Calculated properties

Calculations on a Zn atom (bonded to 4 O; 3.39 Å from the defect) at interstitial H (charge -1; as H on metal; nearest metals In at 1.8 Å, Ga at 2.0 Å, Zn at 2.0 Å, Ga at 2.8 Å and Ga at 3.1 Å) in amorphous indium gallium zinc oxide with an atomic ratio of In:Ga:Zn = 3:2:1 with DFT-r2SCAN (remark: not checked against measurements; a learned potential made the glass; usually not the lowest form at this charge; without the cell's charged background, about 0.2 eV higher per unit of positive charge; with the core hole its sign may differ) yield an initial-state Zn 1s binding energy relative to the average for zinc in the defect-free film of 0.44 eV and an initial-state chemical shift of the Zn 1s XPS binding energy from the same atom's defect-free value of 0.23 eV.

With DFT-PBEsol, we obtain for the band of the Zr-O stretch of O bonded to two Zn and Zr (one mode per cell) at the reacting site before the step O-ZrCl3* + H2O → O-ZrCl2(OH)* + HCl (earlier: ZrCl4 binds at O-H and loses Cl as HCl) on amorphous InGaZnO₄ with a surface OH density of 6.9 nm⁻² (1.2 nm² cell) (remark: such values missed their lab check in r2SCAN+rVV10; one small patch, and a learned potential made the glass; other bonds also changed, which the equation doesn't show) a harm. freq. of 679 cm⁻¹.

With RPBE ΔSCF on r2SCAN+rVV10 geometries, we obtain for an Al atom (bonded to 2 C and Cl, and to 3 W of the surface) of intact adsorbed AlMe2Cl on pristine W(110) (coverage 0.88 per nm²) (remark: its lab check passed, but had no case like this; its calibration, in a metal, may not carry over; at best metastable, as a reacted form is lower) a binding energy of the Al 2p3/2 photoemission line (zero at the Fermi level, calibrated using one measured line) of 72.75 eV.

Calculations on a Pd_Ti center in rutile (titania) (charge -2, spin 1, about D2h symmetry, nucleus: O with 2 Ti at 1.86 Å and 1 Pd at 2.10 Å, 2.1 Å from the atom with the most spin, mean of 2 alike) with DD-PBE0 on HSE06 geometries yield an a_iso(¹⁷O) of -36.4 MHz, an A_dip(¹⁷O) (A∥ = A_iso + 2A_dip) of -3.43 MHz, a ¹⁷O C_Q of -2.99 MHz and a Voronoi spin population of the atom of 0.051 electrons.

With DFT-r2SCAN, we obtain for Li diffusion via vacancies in ditantalum carbide (space group P-3m1, no. 164) (on Ta's site, paired with a vacancy of Ta) a Li magnetic moment at the saddle point of 0 μ_B, a saddle-point relaxation volume of -5.1 Å³ and a minimum Li-C distance at the transition state of 2.09 Å.

Calculations on the C_N–Ga_Al center in aluminium nitride (charge 0, spin 1/2, about C1 symmetry, nucleus: N with 4 Al at 1.89 to 1.92 Å, 3.01 Å from the atom with the most spin) with PBEsol on HSE06 geometries yield a ¹⁴N Fermi contact hyperfine constant of 5.11 MHz, an axial part b of the ¹⁴N hyperfine interaction (A∥ = a_iso + 2b) of 3.52 MHz, a ¹⁴N NQCC of 0.38 MHz and a Voronoi spin population of the atom of 0.068 electrons.

With PBEsol ΔSCF on r2SCAN+rVV10 geometries, we obtain for a Hf atom (bonded to 4 O, and to O of the surface) of intact adsorbed Hf(OMe)4 on F/a-SiO₂ at 4.1 F atoms nm⁻² (coverage 0.69 per nm²) (remark: its lab check passed, but had no case like this; one small patch, and a learned potential made the glass; the surface is metastable, as it has a lower form; its calibration, in a metal, may not carry over; at best metastable, as a reacted form is lower; less sure for a transition metal in a compound) a BE(Hf 4f7/2) relative to E_vac of the surface prior to adsorption (single-line experimental calibration) of 22.14 eV.

With HSE06 on r2SCAN geometries, we obtain for an In atom (with a share of the trapped electrons; neighbours O at 2.15, 2.15, 2.22 and 2.31 Å; H at 2.37 Å; nearest metal Ga at 2.74 Å; 2.03 Å from the defect) at an O vacancy holding one H (charge -1; as H on metal; the missing O was bonded to 1 In, 1 Ga and 2 Zn; nearest metals In at 2.0 Å, Zn at 2.0 Å, Zn at 2.1 Å, Ga at 2.2 Å and Zn at 3.4 Å) in amorphous indium gallium zinc oxide with an atomic ratio of In:Ga:Zn = 1:1:2 (remark: such values missed their lab check, which had only other elements; a learned potential made the glass; metals trap two of the electrons, and in HSE06 such forms are almost never as stable as charge +1) a nuclear quadrupole interaction constant C_Q(¹¹⁵In) of -241 MHz and a η (EFG) of 0.20.

Calculations on a single aluminum adatom at an A-type step, with its square microfacet, on Re(0001) with r2SCAN+rVV10 (remark: this method missed its lab check on barriers) yield an activation energy for adatom hopping on the upper terrace of 0.138 eV, an energy barrier for hops parallel to the step, at its lower edge of 0.620 eV, an E_a for step descent by hopping (initial state at the upper step edge) of 0.373 eV, an ESB for a descending hop (descent transition state relative to terrace transition state) of 0.282 eV, an E_a for step descent by exchange (initial state at the upper step edge) of 0.465 eV and a saddle-point energy for step descent by exchange relative to the terrace-diffusion saddle point of 0.375 eV.

Calculations on a recoiling N atom in BN (space group F-43m) (bonded to 4 B, 184-atom cell at 0 K, kicked along [0.75 0.4 1], 54° from pointing at a bonded neighbour, on a line that passes 0.9 Å from the N atom 2.4 Å ahead) with r2SCAN molecular dynamics (remark: not checked against measurements) yield a displacement threshold energy E_d for creating a stable defect of any kind of 31.1 eV and a TDE for Frenkel pair production (PKA or any other atom) of 31.1 eV.

Calculations on the Si_Al–Zn_Al center in α-aluminium oxide (charge -1, spin 1/2, about C1 symmetry, nucleus: Al with 6 O at 1.84 to 1.97 Å, 3.37 Å from the atom with the most spin) with PBEsol on HSE06 geometries (remark: this charge is never the stable one) yield a ²⁷Al C_Q of 2.53 MHz and a Voronoi spin population of the atom of 0.006 electrons.

With r2SCAN+rVV10, we obtain for a 5-atom Mg cluster on H-terminated Ru(0001), H in fcc sites at full monolayer coverage (lowest form found, unreacted with the surface) (remark: this method missed its lab check) a −E_form per atom of the adsorbed cluster, relative to isolated adatoms (positive = stable) of 0.20 eV, a dissociation energy for loss of one atom as an isolated adatom of 0.28 eV, a per-atom energy with the bulk metal as zero of -0.01 eV, a cohesive energy per atom of the adsorbed cluster, including its bonding to the surface, vs. free atoms (positive = bound) of 1.83 eV and a reaction energy for dissociation into adsorbed fragments of 3 and 2 atoms of 0.09 eV.

With HISS, we obtain for a Hᵢ center in 2H-tungsten(IV) selenide (net spin 0 μB at charge +1 and 1 μB at charge 0) (remark: such values missed their lab check) a vertical emission energy for radiative electron capture at charge state +1 of 0.13 eV, a vertical photoionization energy for electron emission from charge state 0 of 0.89 eV, a photon energy of vertical emission on hole capture at charge 0, if radiative of 0.65 eV and a vertical photoionisation energy for hole release from charge state +1 of 1.40 eV.

With r2SCAN+rVV10//rev-vdW-DF2, we obtain for the reaction Ir(C2H4)2(Cp)* → Ir(C2H4)2* + (Cp)* on Ir(211) precovered with 5.5 H per nm² (1.82 nm² cell) (remark: the same calculation in rev-vdW-DF2 missed its lab check on clean surfaces' barriers; an adsorbate's ring lies on the surface, and has nearly left its metal; the barrier may be far too high, as the path may not begin at the reactant's lowest pose) a reaction barrier measured from the adsorbed reactant of 1.40 eV.

Calculations on an O atom (bonded to 1 In and 2 Ga; 3.38 Å from the defect) at an O vacancy holding one H (charge +1; as H on metal; the missing O was bonded to 3 In; nearest metals In at 2.1 Å, In at 2.2 Å, In at 2.6 Å, Ga at 2.7 Å and Ga at 3.2 Å) in amorphous In-Ga-Zn oxide (In:Ga:Zn = 2:1:3) with DFT-r2SCAN (remark: not checked against measurements; a learned potential made the glass; without the cell's charged background, about 0.2 eV higher per unit of positive charge; with the core hole its sign may differ) yield an initial-state O 1s binding energy relative to the average for oxygen in the defect-free film of 0.00 eV and an initial-state chemical shift of the O 1s XPS binding energy from the same atom's defect-free value of 0.12 eV.

Calculations on interstitial indium near the interface between amorphous Al₂O₃ and the underlying amorphous InGaZn₄O₇ (4.6 Å into the amorphous Al2O3 from interface 1, bonded to 5 O at charge +3, bonded to 1 Al + 3 O at charge +1) with TASK (remark: one site in one model; a metastable level in HSE06; not converged with the cell's size; the same calculation in HSE06 missed its lab check) yield a +2/+1 trap level above the valence band edge of amorphous InGaZn₄O₇ of 1.48 eV.

Calculations on the gas-phase dissociation Co(CO)2(NO)(thf) → Co(CO)2(thf) + NO (thf: tetrahydrofuran) with r2SCAN-D4//ωB97X-D3(BJ) (remark: not checked against measurements) yield a BDE at 0 K of 2.41 eV.

Calculations on ruthenium monosilicide (space group Pm-3m, no. 221) (under a constant hydrostatic tension of 2 GPa, in tension along [100], other stresses relaxed, stress and strain counted from the hydrostatic state) with DFT-r2SCAN (remark: not checked against measurements; in r2SCAN an instability sets in before the peak) yield a theoretical tensile strength, taken at the first true-stress peak of 29.2 GPa and an engineering strain corresponding to the ideal tensile strength of 10.9 %.

With DD-PBE0 on HSE06 geometries, we obtain for a Se_O center in m-zirconium oxide (charge -1, spin 1/2, on the O site with 3 Zr at a mean 2.09 Å, about C1 symmetry, nucleus: Se with 4 Zr at 2.48 to 2.96 Å and 3 O at 2.68 to 2.79 Å, part of the defect, 2.49 Å from the atom with the most spin) (remark: the isotropic part lacks core polarization) a selenium-77 isotropic hfcc of -21.2 MHz and an axial part b of the ⁷⁷Se hyperfine interaction (A∥ = a_iso + 2b) of -1.56 MHz.

Calculations on the As_N–Cd_Ga center in gallium(III) nitride (charge 0, spin 1/2, about Cs symmetry, nucleus: Cd with 3 N at 2.12 to 2.13 Å and 1 As at 2.47 Å, part of the defect, 2.47 Å from the atom with the most spin) with DFT-HSE06 (remark: the isotropic part lacks core polarization) yield a Fermi contact coupling constant of ¹¹¹Cd of 262 MHz and an anisotropic ¹¹¹Cd hyperfine coupling constant b (A∥ = a + 2b) of -75.8 MHz.

Calculations on near-interface Ge dangling bond (back bonds: 2 Ge, 1 O) in Al₂O₃ on Ge(001) (0.9 Å into the Ge from interface 1, the upper (001) face of Ge against Al2O3, total charge 0, reaction: Ge• + HF → Ge-F + H) with DFT-r2SCAN (remark: one path at one site in one model; the released atom ends up bonded, not free; not checked against measurements) yield an energy of the transition state with respect to the neutral dangling bond plus free HF of 0.35 eV.

With G0W0@ωB97X-D3(BJ)//ωB97X-D3(BJ), we obtain for gaseous SnFCl (name: chlorofluorotin) (remark: not checked against measurements) an IE of occupied level 8, numbered from the top with degenerate levels merged of 24.5 eV and an IE of occupied level 9, numbered from the top with degenerate levels merged of 35.0 eV.

Calculations on the ligand transfer F* + SiCl2(CH3)2 → Cl* + SiFCl(CH3)2, which hands Cl to the added Ga atom (originally bonded to 6 F) on GaF₃(01-12) with a single extra GaF₃ formula unit (2.01 nm² cell) with r2SCAN+rVV10 (remark: not checked against measurements; the product has a lower form) yield a reaction energy from the deepest bound state found to the separated products of 1.36 eV.

With HISS, we obtain for Si on Ga's site with added H near the interface of Al2O3 on GaN(0001) (0.9 Å into the GaN from interface 1, the Ga face, (0001), of GaN against Al2O3) (remark: one site in one model; one charge is only metastable; the passivant doesn't stay bonded at the defect; the same calculation in HSE06 missed its lab check) an ε(+2/+1) − E_VBM, GaN of 4.78 eV.

Calculations on F on O's site next to Hf on Y's site in cubic Y2O3 (space group Ia-3) (charge -1, spin 1/2, on the Y site with 6 O at a mean 2.28 Å, about C1 symmetry, nucleus: O with 4 Y at 2.23 to 2.28 Å, 4.06 Å from the atom with the most spin) with DD-PBE0 on HSE06 geometries yield an a_iso(¹⁷O) of -14.4 MHz, an A_dip(¹⁷O) (A∥ = A_iso + 2A_dip) of -3.37 MHz, a ¹⁷O C_Q of -0.83 MHz and a Voronoi spin population of the atom of 0.062 electrons.

Calculations on Zr on Ti's site in RuTi (space group Pm-3m) (rich limits set by the pure elements or spontaneous vacancies, ignoring other compounds) with PBEsol on r2SCAN geometries (remark: not checked against measurements) yield a dissolution energy of Zr from bulk Zr (Ru-rich) of -0.90 eV and a dissolution energy of Zr from bulk Zr (Ti-rich) of 0.60 eV.

Calculations on the reaction Se-Se + H2 → Se-H + H-Se of one molecule with one Se-Se bond in As₂Se₃ in non-crystalline form (at one 2.36 Å bond picked as typical, with the attacked Se bonded to 1 Se and 1 As, and the leaving Se to 1 Se and 1 As at an angle of 108° to the bond) with rev-vdW-DF2 on r2SCAN+rVV10 geometries (remark: not checked against measurements; a learned potential made the glass) yield a pre-reaction complex (PRC) formation energy from the free gas molecule and the empty glass host of 0.58 eV.

Calculations on polar orthorhombic (Pca21) Hf₀.₅Zr₀.₅O₂ with Y on 9.38% of the cation sites and V on 9.38% of the cation sites (stress-free, one quasi-random Hf13Zr13Y3V3O64 cell, single domain, axis 1 the long one and 3 along the polarization as counted from fluorite) with DFT-PBEsol (remark: not checked against measurements; the polar phase is strongly distorted; functionals disagree widely) yield an effective d33,f of a film clamped by its substrate, along c of -18.65 pm/V.

Calculations on an O atom (bonded to 1 In and 3 Zn; 3.86 Å from the defect) at interstitial H (charge -1; as a hydroxyl; nearest metals In at 2.4 Å, In at 2.5 Å, Zn at 2.6 Å, In at 2.7 Å and In at 2.8 Å) in indium zinc oxide (amorphous, 2 In per 1 Zn) with DFT-r2SCAN (remark: not checked against measurements; a learned potential made the glass; it may ionize in a larger cell; metals trap two of the electrons, and in HSE06 such forms are almost never as stable as charge +1; includes a lasting rearrangement of the glass; without the cell's charged background, about 0.2 eV higher per unit of positive charge; with the core hole its sign may differ) yield an initial-state O 1s binding energy relative to the average for oxygen in the defect-free film of -0.45 eV and an initial-state chemical shift of the O 1s XPS binding energy from the same atom's defect-free value of 0.10 eV.

With HSE06 on r2SCAN geometries, we obtain for an H atom (neighbours Ga at 1.55 Å (which has 4 O), Ga at 2.20 Å (3 O); nearest O at 2.56 and 2.61 Å) at an O vacancy holding one H (charge -1; as H on metal; the missing O was bonded to 3 Ga; nearest metals Ga at 1.9 Å, Ga at 2.0 Å, Ga at 2.5 Å, Ga at 2.9 Å and Zn at 3.0 Å) in amorphous Ga-Zn oxide (Ga:Zn = 5:1) (remark: such values missed their lab check, which had only other elements; a learned potential made the glass; metals trap two of the electrons; includes a lasting rearrangement of the glass) a ²H C_Q of 0.082 MHz and a η (EFG) of 0.08.

Calculations on P on O's site in rutile SnO2 (space group P42/mnm) (net spin 0 μB at charge +7 and 1 μB at charge +6, in a metastable form at charge +6) with DFT-r2SCAN (remark: it has rearranged away from the named sites; one charge is never the lowest (negative U); an unsure charge correction; such values missed their lab check) yield a reorganization energy in charge state +7, from the optimized geometry of charge state +6 of 0.79 eV, a Huang-Rhys parameter for charge state +7, from the relaxed geometry of charge state +6 of 28, an effective harmonic phonon energy of the q = +7 potential energy curve in the +7/+6 configuration coordinate diagram of 21 meV and an effective harmonic phonon energy of the q = +6 potential energy curve in the +7/+6 configuration coordinate diagram of 17 meV.

With PBEsol on HSE06 geometries, we obtain for the Si_Ga–V_Ga center in gallium(III) phosphide (charge +1, spin 3/2, about Cs symmetry, nucleus: P with 1 Si at 2.26 Å and 2 Ga at 2.40 Å, 3.87 Å from the atom with the most spin) (remark: the ground state is unsure; not a gapped ground state in this method) a Voronoi spin population of the atom of 0.230 electrons.